Sc3GaN4 (space group Pmmm), +2.4% biaxial strain in the (010) plane by GGA-PBEsol -> V/N 11.1 A^3/atom
tetragonal strontium gold zinc silicide SrAuZnSi2 (space group I-4m2) by SevenNet-l3i5 (machine-learned potential) -> formation energy per atom -0.44 eV/atom
monoclinic titanium vanadium carbide TiVC (space group Cm) by r²SCAN -> average of the 3 shortest interatomic distances from the V site 2.022 Å
tetragonal RuRh2Ag intermetallic (space group P4/mmm) by rev-vdW-DF2 -> calculated electronic band gap 0.00 eV
TiAl3-type Pd3In, external pressure of 7.5 GPa by optB88-vdW -> minimum optical phonon frequency ω_min at the Γ point (imaginary modes negative) 142.2 1/cm
rhombohedral In3AlAs3Sb (space group R3m) by r²SCAN -> unit-cell parameter a 4.320 Å, c-axis length 42.56 Å, density 5.199 g/cc, avg. NN distance rNN 2.628 Å
beta-Ga2O3 (space group C2/m), ε_biax = +3% in the (010) plane by r²SCAN -> total energy per atom referenced to zero strain 21.39 meV per atom, average in-plane stress (tensile positive) 10.50 GPa
YNaSTe (space group R3m), on the lattice of YInSTe by rSCAN -> calculated electronic band gap 1.73 eV
cubic Ag3Al intermetallic (space group Pm-3m), same cell size and shape as Ag3In by LDA (VWN) -> density of states N(E) averaged over approximately EF ± 0.2 eV 0.330 states/eV per atom, ⟨vF⟩ 10.99 10⁵ m/s
Ge5SnS4Se2 (space group P-3m1) by r²SCAN -> density 5.000 g/cc, avg. NN distance rNN 2.752 Å, unit-cell parameter a 3.914 Å, c-axis length 19.23 Å, average of the 6 shortest interatomic distances from the Ge site 2.752 Å
orthorhombic ReIr5 intermetallic (space group Cmmm), ε_biax = -1.5% in the (001) plane by r²SCAN -> d_max from Ir to its first coordination shell 2.777 Å, out-of-plane strain ε⊥ for the (001) orientation 1.219 %
monoclinic tantalum tungsten vanadium carbide Ta2WVC2 (space group Pm) by GGA-PBEsol -> bulk resistivity at room temperature 16.9 μΩ-cm
LiSbTe2 (space group R-3m) by r²SCAN -> formation energy per atom -0.51 eV/atom
tetragonal HfPtAu2 intermetallic (space group P4/mmm) by GGA-PBEsol -> formation energy per atom -0.42 eV/atom
BaZn2Si (space group R-3m), on the lattice of BaCu2Si by GGA-PBEsol -> resistivity–mean free path product in the basal plane 12.09 10⁻¹⁶ Ω m², (ρλ)_c 16.03 10⁻¹⁶ Ω m²
monoclinic KNa2TlBrCl3 (space group Pm), ε_biax = -3% in the (001) plane by HSE (remark: without LO-TO splitting) -> highest-frequency Γ mode without LO–TO splitting 178 1/cm